Calculated properties

## In2GaAlN4 (P3m1), P3m1 order with 40% unlike pairs
GGA-PBEsol results
lattice constant a: 3.331 Å
lattice constant c: 10.95 Å
density: 6.036 g/cm³
mean distance to the nearest neighbour: 1.973 Å

## gamma-Nb4N3 (I4/mmm), -1.6% biaxial strain in the (001) plane
LDA results
lattice constant a: 4.252 Å
lattice constant c: 8.570 Å
density: 8.868 g/cm³
mean distance to the nearest neighbour: 2.126 Å
shortest distance from N to its first shell of neighbours: 2.126 Å
longest distance from N to its first shell of neighbours: 2.152 Å
measured: unstrained Nb4N3 (tetragonal ordered, I4/mmm): a = 4.382, c = 8.632 Å; unstrained NbN0.75 (alloy, γ, I4/mmm): density = 8.32 g/cm³ (pycnometric)

## MnZn3 (Pm-3m)
GGA-PBEsol results
remark: not the ground state
lattice constant a: 3.736 Å
density: 7.994 g/cm³
mean distance to the nearest neighbour: 2.642 Å
measured: a = 3.85 Å (L1_2, alpha, stable below 320 C)

## tetragonal Ti₄Ru₅Ni (P4/mmm)
GGA-PBEsol results
lattice constant a: 3.053 Å
lattice constant c: 14.74 Å
density: 9.129 g/cm³
mean distance to the nearest neighbour: 2.594 Å
shortest distance from Ru to its first shell of neighbours: 2.546 Å
longest distance from Ru to its first shell of neighbours: 3.053 Å

## CdPSe3 (R-3), +1% biaxial strain in the (0001) plane
r2SCAN+D3(BJ) results
lattice constant a: 6.583 Å
lattice constant c: 20.00 Å
density: 5.048 g/cm³
mean distance to the nearest neighbour: 2.321 Å
shortest distance from Cd to its first shell of neighbours: 2.831 Å
longest distance from Cd to its first shell of neighbours: 2.874 Å
measured: unstrained CdPSe3 (rhombohedral, R-3): a = 6.49 Å, density = 5.2 g/cm³ (calculated from X-ray cell)

## monoclinic W₄Mo₂Ir₃Ag₃ (Pm)
r²SCAN results
lattice constant a: 4.943 Å
lattice constant b: 4.509 Å
lattice constant c: 8.318 Å
density: 16.37 g/cm³
mean distance to the nearest neighbour: 2.720 Å
β of the conventional cell: 90.03 °

## orthorhombic Mg₁₄MoGa (Amm2)
GGA-PBEsol results
lattice constant a: 10.06 Å
lattice constant b: 6.116 Å
lattice constant c: 10.75 Å
density: 2.539 g/cm³
mean distance to the nearest neighbour: 2.991 Å

## tetragonal HfVO₄ (P4̄2₁m), no spin
GGA-PBEsol results
lattice constant a: 4.664 Å
lattice constant c: 6.052 Å
density: 7.403 g/cm³
mean distance to the nearest neighbour: 1.924 Å